{"compound": "4H-SiC", "system": "nearest-neighbor Mg_Si–Cl_C pair, 4H polytype, charge 0, spin 1/2, on the hexagonal site of C and the quasi-cubic site of Si, about C1 symmetry, nucleus: Cl with 3 Si at 2.21 to 2.47 Å and 1 Mg at 2.32 Å, part of the defect, 2.47 Å from the atom with the most spin", "method": "PBEsol on HSE06 geometries", "remark": "the isotropic part lacks core polarization; in a test radical the isotropic part was over 25% off the all-electron value", "³⁵Cl isotropic HFCC [MHz]": 56.2, "³⁵Cl dipolar hyperfine constant T (A∥ = a_iso + 2T) [MHz]": 1.53}